Calculated properties

According to r2SCAN, W on a Ru site at the Σ7 (321)[-111] symmetric tilt grain boundary of CsCl-structured RuAl (substitutional at the most open Ru site, one solute per 1.00 nm²) (remark: not checked against measurements) has a segregation energy from a substitutional site in bulk RuAl (negative if bound) of 0.00 eV.
At the r2SCAN level, substitutional Mg on Al sites at the RuAl(110)/O-terminated α-quartz SiO2(0001) coincidence interface (substitution at the most compressed Al site, coverage one solute per 1.26 nm², 10 and 6 surface cells matched, relative rotation 0°, SiO2 strained 1.1% and -1%) (remark: not checked against measurements; an idealized interface, with no sites tried inside the SiO2; the partner has distorted; may not be fully relaxed; the host has moments that may be an artifact; the interface was relaxed in a higher electronic state) shows a segregation energy from a substitutional site in bulk RuAl (negative if bound) of -2.30 eV.